Simulation summary

When C7H10F6O4 (C2/c) is calculated with r²SCAN+rVV10, the electron DOS mass mde is 1.7 m₀, the effective density of states for electrons at T = 300 K is 5.8e+19 per cm³, the spacing of the two lowest CBs is 0.58 eV, the effective hole mass is 8.7 m₀, the hole DOS mass mdh is 10 m₀ and the effective density of states for holes at T = 300 K is 8.5e+20 per cm³.